Calculated properties

compound	symmetry	case	method	remark	isotropic ²⁹Si hyperfine coupling a [MHz]	axial ²⁹Si hyperfine coupling b (A∥ = a + 2b) [MHz]
diamond cubic Si	Fd-3m	C on Si's site next to S on Si's site, charge +1, spin 1/2, about C3v symmetry, nucleus: Si with 1 C at 1.91 Å and 3 Si at 2.37 to 2.41 Å, 1.91 Å from the atom with the most spin, mean of 3 alike	HSE06 hybrid DFT	sensitive to the k-mesh; rough, as it's sensitive to the k-mesh; the isotropic part lacks core polarization	33.1	0.84
4H-silicon carbide	-	pair made of substitutional F on the C site and interstitial N, 4H polytype, charge +1, spin 1/2, on the hexagonal site of C, about Cs symmetry, nucleus: Si with 4 C at 1.88 Å, 4.26 Å from the atom with the most spin	PBEsol on HSE06 geometries	a lower, rearranged state exists; the isotropic part lacks core polarization	-11.0	-4.12